Simulation summary

At the PBEsol level, the (010) surface of La8CuSn2 (P-1) (6.4 Å film) shows a density of states within about 0.2 eV of the Fermi level of 1.052 states/eV per atom.

According to mBEEF, a (001) film of BaIr4In6 (about 10 Å thick (on the ordered crystal's own axes), with Ga for the outermost In) has a density of states within about 0.2 eV of the Fermi level of 0.641 states/eV per atom.

According to mBEEF, SrScHfPt$_{2}$ (I$\bar{4}$m2) has a density of states within about 0.2 eV of the Fermi level of 0.837 states/eV per atom.

At the r2SCAN+SOC level, the (001) surface of Zr2Sn (Pnma) (18.2 Å film) shows a density of states within about 0.2 eV of the Fermi level of 0.859 states/eV per atom.

According to LDA, the (100) surface of VO2 (I4/m) (15.0 Å film) has a density of states within about 0.2 eV of the Fermi level of 0.458 states/eV per atom, a spin polarisation near the Fermi level of 95.66 % and a largest spin moment on one atom of 1.202 μB.

According to optPBE-vdW, Co (0001) (P6/mmm) (film thickness 11.2 Å) has a density of states within about 0.2 eV of the Fermi level of 1.150 states/eV per atom, a spin polarisation near the Fermi level of -74.98 % and a largest spin moment on one atom of 1.727 μB.

At the HISS level, TaRh$_{3}$ (0001) (P6$_{3}$/mmc) (film thickness 11.0 Å) shows a density of states within about 0.2 eV of the Fermi level of 0.950 states/eV per atom.

According to LDA, a thin (110)-oriented layer of AuZn$_{2}$Ga (≈7 Å thick, Au → Hf substitution at the outermost Au sites) has a density of states within about 0.2 eV of the Fermi level of 0.527 states/eV per atom.

According to HSE06, the (110) surface of Hf5Ru4Co (P4/mmm) (6.8 Å film) has a density of states within about 0.2 eV of the Fermi level of 0.509 states/eV per atom.

At the PBEsol level, Cu$_{2}$P (111) (Fm$\bar{3}$m) (film thickness 12.5 Å) shows a density of states within about 0.2 eV of the Fermi level of 0.442 states/eV per atom.

At the PBEsol level, Y$_{3}$RuNi$_{2}$ (110) (P4/mmm) (film thickness 9.4 Å) shows a density of states within about 0.2 eV of the Fermi level of 0.623 states/eV per atom.

According to r2SCAN, SrN (110) (C2/m) (film thickness 9.0 Å) has a density of states within about 0.2 eV of the Fermi level of 0.773 states/eV per atom.

According to OFR2, Pt3In (I4/mmm) has a density of states within about 0.2 eV of the Fermi level of 0.879 states/eV per atom and a mean Fermi velocity of 3.392 10⁵ m/s.

According to TASK, HfAu$_{4}$Ga (100) (Cmmm) (film thickness 7.3 Å) has a density of states within about 0.2 eV of the Fermi level of 0.400 states/eV per atom.

According to LDA, CaAu$_{3}$Sn$_{3}$ (010) (P2$_{1}$/m) (film thickness 9.4 Å) has a density of states within about 0.2 eV of the Fermi level of 0.393 states/eV per atom.

According to PBEsol, Mo$_{3}$Co$_{3}$Al$_{2}$ (10$\bar{1}$0) (R32) (film thickness 8.0 Å) has a density of states within about 0.2 eV of the Fermi level of 1.083 states/eV per atom.